First-principles data

r2SCAN linear response, Monte Carlo predicts that CeMnFeB6 (Imm2) (transition: Néel) has a T_N (linear response) of 729 K.
r2SCAN linear response, Monte Carlo gives La3Cu2O7 (Cmcm, No. 63) a T_N (linear response) of 468 K.